Al3Ta (No. 139), D0₂₂ lattice under 4 GPa hydrostatic pressure
functional: r2SCAN
lattice parameter a: 3.800 Å
unit cell dimension c: 8.419 Å

surface dissociation step Al(C2H5)F2* + * → Al(C2H5)F* + F* on Al/Ru-terminated RuAl(110)
functional: RPBE//rev-vdW-DF2
E_TS − E_IS, with the adsorbed reactant as initial state: 0.52 eV
E_a,app (from the gas-phase reactant): -0.17 eV

W(110)-(2×1)-O surface (0.5 ML, threefold hollow sites), reaction Ti(NMe2)4 → Ti(NMe2)3* + NMe2* (dissociative adsorption), 1.13 nm² simulation cell
functional: transition-state theory on rev-vdW-DF2//r2SCAN+rVV10
remark: r2SCAN+rVV10 missed its lab check on barriers
log₁₀ of the first-order rate constant for reaction from the adsorbed state, in s⁻¹, at 100 °C: 11.7
log₁₀ of the first-order rate constant for reaction from the adsorbed state, in s⁻¹, at 200 °C: 12.0
log₁₀ of the first-order rate constant for reaction from the adsorbed state, in s⁻¹, at 300 °C: 12.2

wet-etch hydrolysis of the Si-N bond in the nitride cluster model Si(NHSiH3)2(OH)-NHSiH3 of silicon nitride by water with acetic acid help, extra explicit waters: 3, etchant: 1 M, mechanism: associative
functional: PBE0-D3(BJ)/SMD//B3LYP-D4
remark: this method missed its lab check; in ωB97M-V/SMD it lies below a neighboring minimum, so is no barrier from that side
Gibbs free energy of TS2 (Si–N bond cleavage) relative to the separated reactants at 25 °C: 29.7 kJ mol⁻¹

hydroxylated (111)-oriented slab of bixbyite In2O3 with 3.4 bridged OH groups per nm², surface O atom (bonded to In, and to Sn of the adsorbate; accepting an H bond from O; 0.7 Å above the adsorbate-free surface's top heavy atom) beside the adsorbed product of the step O-H* + Sn(NMe2)4 → O-Sn(NMe2)3* + HNMe2, surface concentration Γ = 0.56 nm⁻²
functional: PBEsol ΔSCF on r2SCAN+rVV10 geometries
remark: its lab check passed, but had no case like this; the product may have lower forms
binding energy E_b of the oxygen 1s level with respect to the vacuum level of the surface without adsorbates (calibrated to one measured line): 534.27 eV
binding energy offset of the oxygen 1s photoemission peak from the substrate's own peak: 0.22 eV

the aqueous cleavage of the Si-Ge bond of Si(GeH3)(OH)2-GeH3 (a cluster model of SiGe) by water, 4 further explicit waters, in pure water, associative path
functional: ωB97M-V/SMD//B3LYP-D4
remark: this method missed its lab check
electronic energy of the product complex relative to the isolated reactants: -132.0 kJ mol⁻¹

low-cristobalite SiO2(101) carrying 4.9 single (Q³) SiOH groups per 100 Å², reaction O-Si(SiCl3)(OH)2* + H2O → O-Si(OH)3* + SiHCl3 (co-reactant's ligand exchange; following O-H* + Si2Cl6 → O-Si(SiCl3)Cl2* + HCl and then O-Si(SiCl3)Cl2* + H2O → O-Si(SiCl3)Cl(OH)* + HCl and then O-Si(SiCl3)Cl(OH)* + H2O → O-Si(SiCl3)(OH)2* + HCl; the grafted Si is bonded to one O of the surface; SiCl3 = trichlorosilyl), computational cell spanning 1.63 nm^2
functional: r2SCAN+rVV10
new Si-O bond length in the product: 1.61 Å

rutile GeO2:H (P42/mnm) with H_O on 2.08% of O sites, 1.5×10²¹ cm⁻³, without spin-orbit coupling, periodic arrangement of neutral dopant atoms, undoped bulk r2SCAN cell dimensions
functional: TASK on r2SCAN geometries
remark: not checked against measurements; one dopant per cell can't show mixed charge states; dopant states pin the Fermi level, so the carrier count is an estimate
free-electron density normalized to the dopant density (n/N_dop): 0.36

fluorinated m-HfO2(-111) with 18.3 F/nm², reaction Hf(C2H5)2* + F* + C2H6(g) → Hf(C2H5)3* + HF(g) at a top Hf atom (originally bonded to 6 F; already out on the surface, 6.3 Å from its lattice site), rebuilt surface structure, A_cell = 1.31 nm²
functional: HSE06-D3(BJ)//r2SCAN+rVV10
remark: not checked against measurements; the surface has many rebuilt forms, and lower ones may exist; the surface is metastable, as it has a lower form
ΔE of ligand uptake: 2.47 eV

amorphous In-Ga-O with In:Ga = 3:1, O atom (bonded to 4 In; 3.24 Å from the defect) at interstitial H (charge -1; as H on metal; nearest metals In at 1.8 Å, In at 1.9 Å, In at 3.0 Å, In at 3.1 Å and In at 3.1 Å)
functional: r2SCAN
remark: such values missed their lab check; a learned potential made the glass; usually not the lowest form at this charge
¹⁷O QCC (C_Q): -1.57 MHz
electric field gradient asymmetry parameter: 0.87

bare tetragonal SrTiO3(001), TiO2-ended, ordered monolayer of the thiol C6H6S (R-SH → RS* + H*, R = phenyl, H* on a surface anion), 4.95 molecules/nm², 3 per cell
functional: r2SCAN+rVV10 on rev-vdW-DF2 geometries
remark: this kind of calculation missed its lab check; such changes were mostly too negative; not every molecule is bonded to the surface; protons moved, so the layer isn't quite the equation's product
ΔWF upon coating (vacuum-level offset, band bending not included): 0.58 eV

SiH2I2 on Si0.5Ge0.5(100) where every dimer has OH on its Si atom and H on its Ge atom, these alternating sides along the row, coverage 0.82 per nm², reacted: split into SiH2I (on Ge) and I (on Si), 1 I-Si bond opened
functional: r2SCAN+rVV10
remark: not checked against measurements; one random arrangement of the alloy; other products may be lower
reactive adsorption energy E_ads vs. gas-phase adsorbate (more negative = stronger binding): -0.73 eV